Computed values

| formula | case | method | remark | log10 of the reactive sticking probability at 300 °C, assuming no blocking by the layer |
|---|---|---|---|---|
| the reaction Cu(hfac)(cod)* → Cu(cyclo[CCH2CH2CHCHCH2CH2CH])(hfac)* + H* on Al-terminated θ-CuAl2(001) precovered with 1.6 CH3CH(CH2)CH3 per nm² | 1.83 nm² cell, cod: 1,5-cyclooctadiene, hfac: hexafluoroacetylacetonate | harmonic transition-state theory on r²SCAN+rVV10//rev-vdW-DF2 | the same calculation in rev-vdW-DF2 missed its lab check on clean surfaces' barriers; the layer has a lower arrangement that the search missed; the barrier may be too high, as the path starts above the reactants' lowest state; the barrier may be too low, as DFT didn't follow the whole path; may be too fast, as any rise to the separated fragments isn't counted | 0.0 |
| reaction O2* → 2 O* on Ru(10-15) precovered with 0.6 cymene per nm² | 1.69 nm² cell, cymene: p-cymene | harmonic transition-state theory on RPBE//rev-vdW-DF2 | the search may have missed a lower arrangement of the layer; any barrier to entering the layer is left out | 0.0 |